Simulation summary

W2SSe2Te (P3m1), neutral Va_{Te}, 24-atom supercell, referenced to the pure elements; r2SCAN+D3(BJ); formation energy: 1.9 eV